Relaxed structures from a DFT study of Te on As's site at the Ga core of the Frank partial of vacancy type in GaAs (F-43m)

They can include metastable forms and reference structures, such as a clean host or a free molecule. Learned potentials proposed many of the starting structures, and made any amorphous part.

The defect in the dipole's cell (As307Ga308Te, charge -1), relaxed in r2SCAN:
616
Lattice="21.3215 -21.2769 -1.8854 20.0624 21.2769 1.9412 0 0 16.0337" pbc="T T T"
As 23.975 -11.872 0.049
Ga 26.296 -11.035 0.028
As 26.3 -8.573 0.031
Ga 28.556 -7.614 0.001
As 33.079 -7.454 0.036
Ga 7.864 -6.641 0.045
As 28.559 -5.199 -0.001
Ga 24 -4.54 0.025
As 7.911 -4.173 0.034
Ga 30.619 -3.867 0.019
As 35.3 -3.73 0.049
Ga 10.274 -3.618 -0.033
Ga 3.357 -2.959 0.031
As 24.007 -2.105 0.025
As 3.5 -0.474 0.043
As 37.726 -0.35 0.048
As 19.111 -18.339 0.091
Ga 21.497 -17.578 0.093
As 21.587 -15.115 0.072
Ga 23.946 -14.337 0.06
Ga 16.947 -14.102 0.077
As 17.001 -11.637 0.07
Ga 19.348 -10.95 0.064
Ga 12.428 -10.408 0.077
As 19.377 -8.5 0.062
As 12.443 -7.954 0.089
Ga 21.699 -7.758 0.05
Ga 14.81 -7.393 0.059
Ga 35.28 -6.256 0.053
As 21.702 -5.313 0.051
As 14.84 -4.963 0.06
Ga 17.184 -4.328 0.066
Ga 37.653 -2.846 0.056
As 17.218 -1.91 0.089
Ga 19.527 -1.171 0.068
Ga 12.684 -0.595 0.092
Ga 14.942 2.117 0.214
As 12.587 1.737 0.865
Ga 9.477 7.566 1.796
As 7.364 6.18 1.938
As 14.09 7.652 1.925
As 9.54 10.025 1.876
Ga 11.689 11.335 1.917
Ga 27.465 -14.292 2.035
As 27.48 -11.787 2.039
Ga 29.693 -10.623 2.015
As 29.77 -8.159 2.031
Ga 25.149 -7.772 2.04
Ga 31.9 -6.781 2.043
As 25.128 -5.315 2.042
Ga 27.425 -4.53 2.025
As 31.919 -4.268 2.036
As 4.504 -3.841 2.033
Ga 6.891 -3.172 2.041
Ga 34.079 -2.928 2.047
Te 27.738 -1.883 2.03
Ga 22.942 -1.231 2.047
As 7.164 -0.665 2.03
As 34.096 -0.303 2.041
Ga 4.814 0.313 2.023
Ga 31.906 0.976 2.033
As 22.972 1.189 2.045
Ga 25.288 1.932 2.034
As 4.971 2.815 2.008
As 32.159 3.465 2.022
Ga 7.38 3.604 2.014
Ga 34.543 4.03 2.024
As 25.303 4.343 2.025
As 18.531 4.524 2.045
Ga 27.651 4.909 2.021
Ga 20.818 5.305 2.027
As 34.651 6.517 2.013
As 27.724 7.346 2.006
As 20.842 7.743 1.995
Ga 30.102 7.858 2.008
Ga 23.157 8.478 1.998
Ga 16.332 8.584 1.966
As 30.123 10.314 2
As 23.187 10.921 1.984
As 16.308 11.027 1.95
Ga 25.527 11.599 1.99
Ga 18.612 11.866 1.966
As 25.563 14.046 1.979
As 18.641 14.323 1.956
Ga 20.98 15.103 1.967
As 21.051 17.563 1.959
As 22.683 -18.407 2.1
Ga 17.943 -17.488 2.094
As 25.123 -15.149 2.067
As 18.066 -15.009 2.081
Ga 20.427 -14.277 2.077
As 20.482 -11.814 2.067
As 13.546 -11.338 2.071
Ga 22.819 -11.048 2.056
Ga 15.898 -10.718 2.074
As 22.839 -8.589 2.053
As 15.92 -8.268 2.074
As 8.957 -7.573 2.054
Ga 18.267 -7.624 2.067
Ga 11.305 -6.968 2.062
As 18.289 -5.188 2.07
As 11.32 -4.487 2.067
Ga 20.602 -4.456 2.059
Ga 13.727 -4.116 2.066
As 20.652 -2.019 2.062
As 13.687 -1.722 2.072
Ga 16.059 -1.074 2.08
Ga 38.962 0.457 2.051
As 16.245 1.317 2.091
Ga 18.511 2.095 2.062
Ga 13.985 5.258 2.129
As 11.564 4.747 2.526
As 12.737 1.495 3.382
As 10.85 6.882 3.673
Ga 12.896 8.277 3.909
As 12.896 10.71 3.925
As 15.154 14.252 3.945
As 17.514 17.601 3.949
As 19.976 20.876 3.948
Ga 26.284 -11.035 4.045
As 26.291 -8.571 4.048
As 12.446 -7.94 4.044
Ga 28.532 -7.583 4.034
As 33.085 -7.468 4.044
As 35.3 -3.732 4.05
Ga 3.356 -2.962 4.029
As 3.501 -0.478 4
Ga 1.167 0.396 3.995
Ga 35.377 0.521 4.042
Ga 15.029 2.114 4.027
As 8.555 2.611 4.044
As 35.624 3.052 4.033
Ga 3.753 3.649 3.993
As 28.737 4.096 4.048
As 21.909 4.456 4.039
Ga 31.125 4.471 4.039
Ga 24.219 5.186 4.042
Ga 17.424 5.347 4.048
As 31.209 6.932 4.018
Ga 33.573 7.479 4.019
As 24.271 7.617 4.001
As 17.435 7.781 3.99
Ga 26.611 8.266 3.988
Ga 19.73 8.587 4
As 26.642 10.701 3.987
As 19.747 11.035 3.977
Ga 29.015 11.245 3.999
Ga 15.133 11.773 3.954
Ga 22.074 11.794 3.985
As 22.121 14.25 3.974
Ga 24.473 14.964 3.984
Ga 17.471 15.131 3.957
Ga 19.879 18.4 3.957
As 19.113 -18.34 4.101
Ga 21.5 -17.582 4.105
As 21.586 -15.117 4.084
Ga 23.944 -14.342 4.074
Ga 16.949 -14.103 4.083
As 23.968 -11.875 4.063
As 17.004 -11.639 4.075
Ga 19.35 -10.95 4.072
Ga 12.435 -10.394 4.06
As 19.379 -8.5 4.07
Ga 21.702 -7.759 4.062
Ga 14.81 -7.372 4.084
Ga 7.86 -6.644 4.06
Ga 35.283 -6.259 4.059
As 21.705 -5.315 4.062
As 28.543 -5.178 4.059
As 14.832 -4.936 4.093
Ga 24.002 -4.542 4.065
Ga 17.181 -4.326 4.076
As 7.899 -4.175 4.064
Ga 30.614 -3.865 4.051
Ga 37.652 -2.846 4.063
As 24.005 -2.108 4.067
As 17.22 -1.907 4.065
Ga 19.527 -1.164 4.056
Ga 12.691 -0.789 4.132
As 37.725 -0.349 4.054
Ga 8.24 0.109 4.148
As 30.583 0.514 4.067
As 26.393 1.153 4.063
As 19.55 1.266 4.092
Ga 21.848 2.024 4.057
As 15.164 4.506 4.09
Ga 10.266 -3.649 4.173
Ga 26.237 -1.217 4.246
Ga 11.031 3.097 4.247
Ga 29.634 -1.686 4.27
As 10.34 -1.232 4.814
Ga 28.627 1.803 4.821
Ga 9.56 7.332 5.792
As 9.604 9.881 5.837
As 7.35 6.146 5.903
As 13.994 7.528 5.943
Ga 11.691 11.313 5.925
Ga 27.498 -14.312 6.049
As 27.493 -11.803 6.038
Ga 29.723 -10.67 5.961
As 29.785 -8.193 6.012
Ga 31.909 -6.799 6.047
As 4.47 -3.855 6.041
Ga 4.666 0.335 6.028
As 4.952 2.818 5.997
As 32.169 3.433 6.039
Ga 7.376 3.598 6.017
Ga 34.54 4.033 6.037
As 25.338 4.35 6.036
Ga 27.674 5.05 6.028
Ga 20.802 5.295 6.045
As 34.655 6.518 6.026
As 27.711 7.449 6.013
As 20.854 7.736 6
Ga 30.106 7.883 6.015
Ga 16.246 8.519 5.984
Ga 23.167 8.477 6.004
As 30.131 10.334 6.007
As 23.189 10.918 5.99
As 16.284 10.982 5.965
Ga 25.532 11.579 5.997
Ga 18.591 11.845 5.977
As 25.563 14.032 5.991
As 18.63 14.308 5.965
Ga 20.971 15.096 5.974
As 21.047 17.558 5.963
As 22.695 -18.406 6.113
Ga 17.943 -17.486 6.102
As 25.14 -15.15 6.076
As 18.065 -15.006 6.09
Ga 20.425 -14.274 6.086
As 20.482 -11.81 6.077
As 13.537 -11.315 6.077
Ga 22.819 -11.04 6.067
Ga 15.898 -10.729 6.079
As 22.845 -8.58 6.065
As 15.922 -8.286 6.076
Ga 25.155 -7.754 6.054
As 8.971 -7.579 6.063
Ga 18.265 -7.628 6.075
Ga 11.355 -7.095 6.076
As 25.158 -5.299 6.061
As 18.283 -5.194 6.077
As 11.405 -4.669 6.083
Ga 20.595 -4.462 6.069
Ga 27.422 -4.376 6.059
As 31.937 -4.294 6.056
Ga 13.738 -4.012 6.1
Ga 6.835 -3.171 6.061
Ga 34.094 -2.949 6.057
As 20.609 -2.027 6.074
As 27.743 -1.943 6.087
As 13.838 -1.569 6.14
Ga 22.9 -1.249 6.075
Ga 16.183 -1.032 6.087
As 6.918 -0.646 6.081
As 34.15 -0.328 6.054
Ga 38.972 0.455 6.06
Ga 31.976 0.909 6.06
As 22.936 1.177 6.056
As 16.046 1.369 6.132
Ga 25.22 1.927 6.056
Ga 18.376 2.111 6.081
As 18.503 4.536 6.072
Ga 13.89 5.08 6.076
As 12.106 3.436 6.382
As 10.367 -1.19 7.342
Ga 28.628 1.807 7.296
As 10.706 6.87 7.848
Ga 12.825 8.209 7.938
As 12.879 10.669 7.936
Ga 26.295 -11.035 8.047
Ga 28.55 -7.604 8.028
As 28.549 -5.195 8.042
Ga 30.603 -3.855 8.049
Ga 10.274 -3.618 7.984
Ga 3.358 -2.959 8.047
Ga 8.314 0.21 7.967
Ga 1.168 0.398 8.035
As 30.574 0.505 8.048
As 26.398 1.147 8.04
As 8.587 2.818 8.039
As 35.628 3.051 8.04
Ga 3.773 3.649 8.004
As 28.739 4.113 8.015
As 21.916 4.455 8.043
Ga 31.127 4.489 8.024
Ga 24.221 5.194 8.023
As 31.21 6.945 8.02
Ga 33.572 7.497 8.024
As 24.267 7.623 8.017
As 17.444 7.781 7.984
Ga 26.609 8.267 8.034
Ga 19.737 8.584 7.994
As 26.639 10.7 8.013
As 19.749 11.031 7.982
Ga 29.01 11.245 8.012
Ga 15.11 11.764 7.959
Ga 22.073 11.79 7.99
As 15.149 14.25 7.954
As 22.113 14.244 7.981
Ga 24.461 14.954 7.988
Ga 17.468 15.132 7.965
As 17.516 17.604 7.956
Ga 19.885 18.403 7.966
As 20.002 20.88 7.957
As 19.113 -18.339 8.108
Ga 21.498 -17.577 8.11
As 21.588 -15.114 8.089
Ga 23.946 -14.337 8.078
Ga 16.951 -14.097 8.094
As 23.975 -11.872 8.067
As 17.005 -11.633 8.087
Ga 19.351 -10.947 8.081
Ga 12.429 -10.405 8.094
As 26.3 -8.574 8.051
As 19.38 -8.497 8.079
As 12.444 -7.951 8.105
Ga 21.702 -7.753 8.07
As 33.084 -7.463 8.056
Ga 14.811 -7.392 8.076
Ga 7.864 -6.64 8.061
Ga 35.281 -6.256 8.071
As 21.707 -5.309 8.071
As 14.84 -4.962 8.077
Ga 24.003 -4.529 8.064
Ga 17.183 -4.328 8.084
As 7.911 -4.172 8.051
As 35.302 -3.73 8.069
Ga 37.654 -2.846 8.074
As 24.046 -2.096 8.059
As 17.214 -1.909 8.108
Ga 29.554 -1.688 8.116
Ga 19.521 -1.169 8.091
Ga 26.326 -1.241 8.077
Ga 12.684 -0.596 8.107
As 3.5 -0.474 8.059
As 37.728 -0.349 8.066
Ga 35.38 0.519 8.065
As 19.556 1.261 8.054
Ga 21.853 2.022 8.06
Ga 10.708 4.367 8.145
As 15.106 4.52 8.118
Ga 17.379 5.35 8.08
Ga 14.943 2.117 8.23
As 12.589 1.737 8.879
Ga 9.477 7.566 9.812
As 14.09 7.652 9.94
As 9.54 10.023 9.895
Ga 11.691 11.329 9.934
Ga 29.693 -10.624 10.033
As 29.77 -8.163 10.048
Ga 27.431 -4.381 10.043
As 27.724 -1.946 10.047
As 7.165 -0.665 10.047
Ga 4.814 0.313 10.04
Ga 31.906 1.017 10.049
As 4.971 2.814 10.025
As 32.17 3.493 10.038
Ga 7.379 3.604 10.03
Ga 34.553 4.041 10.041
As 25.3 4.358 10.042
Ga 27.649 4.92 10.038
Ga 20.816 5.307 10.044
As 7.364 6.18 9.955
As 34.657 6.526 10.03
As 27.725 7.355 10.023
As 20.842 7.745 10.012
Ga 30.102 7.867 10.025
Ga 23.155 8.483 10.015
Ga 16.332 8.584 9.982
As 30.124 10.32 10.017
As 23.187 10.925 10.001
As 16.308 11.027 9.967
Ga 25.527 11.6 10.007
Ga 18.612 11.866 9.982
As 25.563 14.048 9.996
As 18.641 14.323 9.972
Ga 20.98 15.103 9.984
As 21.051 17.562 9.976
As 22.683 -18.407 10.117
Ga 17.946 -17.487 10.11
As 25.123 -15.149 10.084
As 18.068 -15.007 10.097
Ga 20.429 -14.274 10.094
Ga 27.465 -14.292 10.052
As 20.485 -11.81 10.084
As 27.48 -11.788 10.056
As 13.548 -11.335 10.088
Ga 22.822 -11.041 10.073
Ga 15.9 -10.716 10.091
As 22.847 -8.582 10.07
As 15.921 -8.267 10.091
Ga 25.157 -7.753 10.057
As 8.957 -7.572 10.072
Ga 18.267 -7.623 10.084
Ga 11.305 -6.968 10.08
Ga 31.902 -6.789 10.061
As 25.161 -5.299 10.059
As 18.288 -5.187 10.088
As 11.319 -4.487 10.084
Ga 20.601 -4.454 10.076
As 31.925 -4.285 10.053
Ga 13.726 -4.116 10.082
As 4.504 -3.841 10.05
Ga 6.891 -3.172 10.058
Ga 34.073 -2.93 10.064
As 20.651 -2.017 10.079
As 13.683 -1.722 10.089
Ga 22.945 -1.239 10.065
Ga 16.054 -1.073 10.097
As 34.088 -0.295 10.058
Ga 38.965 0.457 10.068
As 22.98 1.186 10.063
As 16.244 1.317 10.108
Ga 25.296 1.951 10.051
Ga 18.509 2.097 10.079
As 18.53 4.526 10.062
Ga 13.985 5.258 10.144
As 11.563 4.748 10.542
As 12.736 1.495 11.398
As 10.851 6.881 11.689
Ga 12.898 8.274 11.925
As 12.899 10.706 11.942
Ga 28.526 -7.573 12.043
Ga 3.356 -2.962 12.046
Ga 29.551 -1.684 11.985
Ga 26.328 -1.253 12.028
As 3.502 -0.478 12.017
Ga 1.167 0.396 12.012
Ga 15.027 2.115 12.043
As 35.628 3.054 12.048
Ga 3.753 3.649 12.011
As 31.21 6.943 12.034
Ga 33.575 7.483 12.036
As 24.269 7.624 12.018
As 17.434 7.781 12.007
Ga 26.611 8.27 12.006
Ga 19.729 8.587 12.017
As 26.642 10.704 12.005
As 19.747 11.035 11.995
Ga 29.015 11.247 12.018
Ga 15.134 11.772 11.971
Ga 22.073 11.795 12.003
As 15.156 14.251 11.961
As 22.121 14.251 11.992
Ga 24.474 14.964 12.002
Ga 17.472 15.131 11.974
As 17.515 17.6 11.966
Ga 19.88 18.399 11.974
As 19.978 20.876 11.965
As 19.113 -18.34 12.119
Ga 21.5 -17.582 12.122
As 21.586 -15.117 12.101
Ga 23.944 -14.341 12.091
Ga 16.95 -14.102 12.099
As 23.968 -11.875 12.079
As 17.005 -11.638 12.092
Ga 26.283 -11.035 12.06
Ga 19.351 -10.948 12.089
Ga 12.435 -10.394 12.077
As 26.291 -8.572 12.062
As 19.38 -8.499 12.086
As 12.445 -7.94 12.061
Ga 21.704 -7.755 12.076
As 33.092 -7.479 12.057
Ga 14.809 -7.372 12.101
Ga 7.86 -6.644 12.078
Ga 35.284 -6.26 12.074
As 21.708 -5.312 12.077
As 28.535 -5.175 12.051
As 14.831 -4.936 12.11
Ga 24.005 -4.531 12.06
Ga 17.179 -4.325 12.092
As 7.899 -4.175 12.082
Ga 30.599 -3.853 12.055
As 35.302 -3.731 12.064
Ga 37.653 -2.846 12.08
As 24.045 -2.099 12.068
As 17.214 -1.906 12.08
Ga 19.52 -1.163 12.067
Ga 12.69 -0.788 12.15
As 37.727 -0.349 12.069
As 30.577 0.504 12.051
Ga 35.379 0.521 12.052
As 26.398 1.137 12.059
As 19.549 1.267 12.108
Ga 21.849 2.024 12.065
As 8.554 2.611 12.06
As 28.74 4.105 12.06
As 15.163 4.507 12.107
As 21.907 4.457 12.054
Ga 31.127 4.486 12.051
Ga 24.215 5.196 12.056
Ga 17.423 5.348 12.065
Ga 10.265 -3.648 12.191
Ga 8.24 0.109 12.165
Ga 11.03 3.098 12.262
As 10.339 -1.232 12.832
Ga 28.628 1.803 12.796
Ga 9.562 7.329 13.809
As 7.35 6.144 13.92
As 9.605 9.876 13.852
Ga 11.693 11.305 13.942
Ga 29.723 -10.671 13.975
As 29.786 -8.194 14.017
Ga 31.91 -6.8 14.049
Ga 27.422 -4.375 14.048
As 31.936 -4.295 14.048
As 27.743 -1.943 14.022
Ga 4.666 0.335 14.045
Ga 31.976 0.909 14.042
Ga 25.22 1.926 14.042
As 4.952 2.818 14.014
As 32.169 3.433 14.041
Ga 7.376 3.597 14.034
Ga 34.541 4.033 14.049
As 25.337 4.35 14.04
Ga 27.674 5.05 14.041
As 34.655 6.518 14.043
As 27.711 7.449 14.03
As 13.993 7.528 13.961
As 20.854 7.736 14.017
Ga 30.106 7.883 14.034
Ga 16.246 8.518 14.002
Ga 23.167 8.477 14.024
As 30.131 10.334 14.026
As 23.188 10.919 14.009
As 16.284 10.982 13.982
Ga 25.532 11.58 14.016
Ga 18.591 11.845 13.995
As 25.563 14.032 14.008
As 18.631 14.308 13.983
Ga 20.971 15.096 13.991
As 21.048 17.558 13.981
As 22.695 -18.406 14.13
Ga 17.941 -17.487 14.119
As 25.14 -15.15 14.093
As 18.064 -15.007 14.107
Ga 20.424 -14.274 14.103
Ga 27.499 -14.313 14.066
As 20.482 -11.81 14.094
As 27.493 -11.803 14.053
As 13.536 -11.319 14.094
Ga 22.818 -11.041 14.083
Ga 15.896 -10.732 14.096
As 22.845 -8.581 14.08
As 15.921 -8.288 14.093
Ga 25.155 -7.754 14.066
As 8.971 -7.58 14.081
Ga 18.264 -7.629 14.091
Ga 11.354 -7.095 14.094
As 25.159 -5.299 14.062
As 18.282 -5.195 14.093
As 11.405 -4.669 14.1
Ga 20.595 -4.462 14.079
Ga 13.738 -4.012 14.117
As 4.47 -3.855 14.059
Ga 6.835 -3.171 14.078
Ga 34.094 -2.949 14.069
As 20.608 -2.027 14.078
Ga 22.9 -1.249 14.053
Ga 16.182 -1.032 14.104
As 6.918 -0.646 14.098
As 34.15 -0.328 14.063
Ga 38.972 0.455 14.076
As 22.936 1.177 14.065
As 16.044 1.37 14.149
Ga 18.375 2.111 14.096
As 18.502 4.536 14.089
Ga 13.891 5.08 14.094
Ga 20.802 5.295 14.06
As 13.838 -1.569 14.158
As 12.106 3.437 14.397
Ga 28.627 1.806 15.271
As 10.367 -1.19 15.36
Ga 29.637 -1.689 15.839
Ga 26.236 -1.208 15.859
As 10.707 6.867 15.867
Ga 8.313 0.209 15.984
As 30.581 0.515 16.032
As 26.393 1.161 16.036
Ga 3.773 3.649 16.021
As 28.736 4.103 16.027
Ga 31.125 4.473 16.036
Ga 24.225 5.184 16.036
As 31.208 6.934 16.036
Ga 33.569 7.493 16.041
As 24.268 7.615 16.033
As 17.444 7.78 16.002
Ga 12.825 8.208 15.957
Ga 19.737 8.583 16.012
As 12.879 10.668 15.955
As 26.638 10.697 16.031
As 19.749 11.031 16
Ga 29.009 11.243 16.03
Ga 15.11 11.763 15.976
Ga 22.073 11.79 16.009
As 15.149 14.249 15.97
As 22.112 14.244 15.999
Ga 24.461 14.954 16.005
Ga 17.468 15.132 15.983
As 17.516 17.604 15.973
Ga 19.885 18.404 15.984
As 20.002 20.881 15.974
Ga 1.167 0.398 16.052
Ga 35.378 0.518 16.074
As 19.556 1.259 16.069
Ga 21.852 2.021 16.067
As 8.587 2.817 16.056
As 35.624 3.05 16.055
As 15.105 4.52 16.136
As 21.917 4.453 16.059
Ga 17.379 5.35 16.098
Ga 26.609 8.263 16.052
Ga 10.709 4.363 16.164
